Simulation summary

crystal & case & theory & remark & orders of magnitude by which uptake on Ru(0001) is faster than on SiOCH at 150 °C & orders of magnitude by which uptake on Ru(0001) is faster than on SiOCH at 250 °C & orders of magnitude by which uptake on Ru(0001) is faster than on SiOCH at 350 °C \\
\hline
Ru(0001) (bare) versus SiOCH, represented by methylated amorphous SiO$_{2}$ with 2.8 Si–CH$_{3}$ and 1.4 OH per nm² & initial uptake of RuO4 after the inhibitor hexafluoroacetylacetone (enol) (100 Pa; a full layer wherever it stays), gas-phase precursor at a pressure of 10 Pa & transition-state theory on optB88-vdW//r²SCAN+rVV10 (no better than guessing on published processes) & r2SCAN+rVV10 missed its lab check on sticking probabilities; first steps on ideal surfaces, not a film's selectivity; one patch of a glass that a learned potential made; the slab may have a lower form; this approach missed its lab check on selectivity; uptake on Ru(0001) is rough; uptake on SiOCH may be too low & 5.0 & 4.2 & 3.6 \\